Within GGA-PBEsol, Mn2HgS3 (P3m1) is found to have a magnetization M of 1.63 μB per atom. cubic Fe2MnSi (Fm-3m) was studied in GGA-PBEsol, where its bulk modulus equals 265 GPa. orthorhombic GeTiO3 (Amm2) was studied in LDA, where its theoretical energy band gap equals 1.73 eV. trigonal AuIn2Sb3 (P-3m1) was studied in GGA-PBEsol, where its E_form equals -0.04 eV atom⁻¹. orthorhombic NiPdCoMn (Pmm2) (-3% (001) biaxial strain) was studied in GGA-PBE, where its magnetization M equals 1.58 μB per atom. Within rev-vdW-DF2, In4ISe2S (Cm) (at 1 GPa) is found to have an atomic volume of 28.2 A^3/atom. Within rigid-ion Morse (force field), Li2MgZrO4 (I-4m2) is found to have an atomic volume of 9.9 A^3/atom. tetragonal ordered Ga0.5Al0.5P (P-4m2) (-2.4% biaxial (100) strain at constant perpendicular cell length) was studied in GGA-PBEsol (remark: doubtful), where its ε_s equals 11.3. tetragonal PtMnSr2O6 (P4/mmm) was studied in LDA, where its magnetization M equals 0.32 μB per atom. tetragonal Al2PtRh (P4/mmm) was studied in RPBE (remark: doubtful: it includes the strain energy of another functional's geometry), where its E_form equals -0.94 eV atom⁻¹. Within GGA-PBE, orthorhombic TaBiSr2O6 (Pmm2) (lattice fixed to that of Ba2BiTaO6) (remark: doubtful) is found to have an orientationally averaged effective hole mass (harmonic average) of 1.159 m0. Within SevenNet-l3i5 (machine-learned potential), rhombohedral ordered Mg0.6Zn0.4O (R-3m) (-2% [1-100] uniaxial strain) is found to have an atomic volume of 9.8 A^3/atom. GaAlPSb (R3m) was studied in GGA-PBEsol, where its orientationally averaged effective hole mass (harmonic average) equals 0.147 m0, its shear modulus (VRH average) equals 37.65 GPa, its E_Hill equals 94.99 GPa, its elastic stiffness c11 equals 124.1 GPa and its elastic stiffness c12 equals 41.04 GPa. Within HSE06@PBE, PbZnS2 (P-6m2) is found to have a theoretical energy band gap of 1.85 eV. Within GGA-PBE, a sheet of TiSn2S6 (+2.25% biaxial strain in its plane) is found to have an orientationally averaged effective hole mass (harmonic average) of 0.362 m0, an energy relative to the unstrained structure of 9.268 meV per atom and a mean in-plane 2D stress (positive = tensile) of 1.709 N/m. Within GGA-PBE, trigonal NbHfN2 (P3m1) is found to have a DOS near E_F (about ±0.2 eV) of 0.676 states/eV per atom and a mean carrier speed at the Fermi energy of 2.821 10⁵ m/s.